Simulation summary

| crystal | space group | method | remark | ΔH_f [eV per atom] |
|---|---|---|---|---|
| hexagonal Ge3La2Zn6 | P-62m | HSE | doubtful: it includes the strain energy of another functional's geometry | -0.52 |